[r²SCAN] oxygen-vacancy–sulfur complex near the interface of an amorphous Al2O3 film on amorphous In3GaZn2O8, 0.4 angstroms inside the In3GaZn2O8 (amorphous) from interface 1 (remark: one site in one model; one charge is only metastable; the glass itself may hold the carrier; the passivant doesn't stay bonded at the defect; includes a wider rearrangement of the stack; an unsure charge correction; its depth differs with its charge; the same calculation in HSE06 missed its lab check): Fermi level above the amorphous In3GaZn2O8 VBM at which charge states +6 and +4 have equal formation energy = 1.28 eV, Fermi level above the amorphous In3GaZn2O8 VBM at which charge states +5 and +4 have equal formation energy = 1.39 eV
[r²SCAN] Zn_Hf near the a-HfO2/a-In3GaZn2O8 interface, 0.9 Å deep in the a-HfO2 layer measured from interface 2, bonded to 8 O (remark: one site in one model; a metastable level in HSE06; the glass itself may hold the carrier; the same calculation in HSE06 missed its lab check): Fermi level above the amorphous In3GaZn2O8 VBM at which charge states -1 and -2 have equal formation energy = 0.63 eV